First-principles data

tetragonal yttrium(III) phosphate (YPO4) [P-4m2] / DFT (r2SCAN) / mass density 3.20 g/cm^3 / energy relative to competing phases 194 meV per atom / cohesive energy 6.25 eV atom⁻¹ [lab value: YPO4 (xenotime (zircon type), I41/amd): density = 4.307 g/cm³ (299 K, X-ray diffraction)]
tetragonal Cu3AsS4 [I-42m] / HSEsol / magnetic moment 0.00 μ_B/atom
HgBH3Te [Pnma] / r2SCAN+rVV10 / calculated E_gap 2.70 eV
Ca2Pd2O5 [P42/m] / DFT (r2SCAN) / ΔE_f -1.68 eV atom⁻¹